Simulation summary

r2SCAN meta-GGA run on amorphous phase of InGaZnO4 (3 K/ps quench), In atom (bonded to 6 O; 3.56 Å from the defect) at interstitial H (charge -1; as H on metal; nearest metals In at 1.8 Å, Zn at 1.9 Å, Zn at 2.1 Å, Zn at 2.3 Å and In at 3.2 Å) (remark: such values missed their lab check, which had only other elements; a learned potential made the glass; usually not the lowest form at this charge; includes a lasting rearrangement of the glass; the sign means little, as η is near 1) finished: quadrupole coupling C_Q of ¹¹⁵In = 142 MHz, field-gradient asymmetry η = 0.95